First-principles data

formula & system & method & remark & result \\
\hline
C at the coincidence interface of Cu(111) with N-terminated wurtzite AlN(000-1) & one solute atom per 0.72 nm², matched at 13:9 surface cells, rotated by 13.9°, AlN strained by -2.2% and -2.2% & r2SCAN meta-GGA & not checked against measurements; an idealized interface, with no sites tried inside the AlN; may not be fully relaxed; the conductor would break within itself first; the fracture surfaces are metastable; includes a transfer of charge that parted faces wouldn't have & E$_{seg}$,FS (interstitial site in bulk Cu, solute on the AlN fracture surface, negative if favourable) -3.86 eV \\
interfacial O in the Cu(111)/N-TiN(111) coincidence interface (N-terminated TiN) & A = 0.66 nm² per solute, coincidence lattice of 4:3 surface meshes, azimuthal rotation 30°, TiN strained by -2.4% and -2.4% & r2SCAN meta-GGA & not checked against measurements; an idealized interface, with no sites tried inside the TiN & E$_{seg}$,FS (interstitial site in bulk Cu, solute on the TiN fracture surface, negative if favourable) -0.78 eV \\
C solute atom at a CSL interface of Cu(111) and Ru(0001) & area per solute 0.72 nm², surface cell ratio 13:12, relative rotation 16.1°, residual Ru strain -2.7% / -2.7% & r2SCAN meta-GGA & not checked against measurements; an idealized interface, with no sites tried inside the Ru; the conductor would break within itself first & free-surface segregation energy from an interstitial site in bulk Cu (negative if bound) (solute on the Ru fracture surface) -2.34 eV \\
B at the Σ11 (113)[1-10] symmetric tilt grain boundary of fcc Cu & 0.85 nm² per solute atom & r2SCAN meta-GGA & not checked against measurements & FS segregation energy with the solute in its most stable site on either fracture surface, interstitial site in bulk Cu as zero (negative = bound) -0.88 eV \\